Computed values

crystal	symmetry	system	functional	result
ZnSnBi2	I-42d	In substituting for Sn, 1 in 8	r2SCAN	density of states within about 0.4 eV of the Fermi energy 0.165 states/eV per atom
Sr₂TiRuO₆	Fm3̄m	La_Sr defect, 1/8 substitution	HSE06	density of states within about 0.4 eV of the Fermi energy 0.060 states/eV per atom; spin polarization near the Fermi level -100 %; total spin magnetic moment of the cell 7 Bohr magnetons; maximum spin magnetic moment on a single atom 1.141 Bohr magnetons
Sr2Au3Ga6	P31m	neutral Au vacancy, 33-atom cell	r2SCAN	density of states within about 0.4 eV of the Fermi energy 0.392 states/eV per atom
CrCuAl₂	P4/mmm	Cu_Al⁰ defect, 32-site supercell	HSE06	density of states within about 0.4 eV of the Fermi energy 0.322 states/eV per atom; spin polarization near the Fermi level 9.65 %; total spin magnetic moment of the cell 26.11 Bohr magnetons; maximum spin magnetic moment on a single atom 3.388 Bohr magnetons
Zr₃Ti₂NbSn₂Pb	Amm2	-	PBEsol	density of states within about 0.4 eV of the Fermi energy 0.724 states/eV per atom; enthalpy of mixing ΔH_mix from the P6̄2m end members Zr₃Ti₃Sn₂Pb and Zr₃Nb₃Sn₂Pb -18.11 meV per atom
SnSi₃C₂Ge₂	P3m1	V_C⁰ defect (site 1 of 4), 48-site supercell	r2SCAN	density of states within about 0.4 eV of the Fermi energy 0.172 states/eV per atom
Y₄O	Pm3̄m	-	LDA	density of states within about 0.4 eV of the Fermi energy 1.150 states/eV per atom
Ti₃Ta₂NbRu₆	P4mm	V_Ta⁰ defect (next to 8 Ru, 4 Ta and 2 Ti), 24-site supercell	LAK	density of states within about 0.4 eV of the Fermi energy 0.319 states/eV per atom